First-principles data

orthorhombic BaFe2I2P2 in Immm, No. 71, ferromagnetically ordered by DFT (r2SCAN) (remark: doubtful: it includes the strain energy of another functional's geometry) => formation energy -0.4 eV/atom
trigonal AlN6Nb4Zr in P3m1, No. 156 by DFT (PBE) (remark: doubtful: it includes the strain energy of another functional's geometry) => formation energy -1.1 eV/atom
orthorhombic IPPbSr in Pmm2, No. 25 by DFT (PBE) => formation energy -0.7 eV/atom
NaGaSeTe in P4mm by DFT (LDA) => formation energy -0.4 eV/atom
24R-carborundum in R3m, No. 160 by r2SCAN+D3(BJ) (remark: doubtful: it includes the strain energy of another functional's geometry) => formation energy -0.4 eV/atom; vs measured: SiC (cubic, beta, F-43m): formation enthalpy = -65.3 kJ/mol (298.15 K)
PbHgSeTe in P3m1 by WC => formation energy -0.2 eV/atom
MgSnO2 in P3m1 by DFT (PBE) => formation energy -1.8 eV/atom
Mn2RhNiAs2 in Pm by DFT (PBE) => formation energy -0.3 eV/atom
2H-tungsten(IV) telluride by WC (remark: doubtful: it includes the strain energy of another functional's geometry) => formation energy -0.1 eV/atom; vs measured: WTe2 (Pmn21): formation enthalpy = -38 kJ/mol (single crystal, 298.15 K, fluorine combustion calorimetry)
rhombohedral AuINSc in R3m, No. 160 by DFT (LDA) => formation energy -0.9 eV/atom
Ga2SSe, 2D sheet by DFT (r2SCAN) => formation energy -0.7 eV/atom
spinel Co2TiO4 in Fd-3m by DFT (PBEsol) => formation energy -1.7 eV/atom; vs measured: formation enthalpy = -1447 kJ/mol (298 K)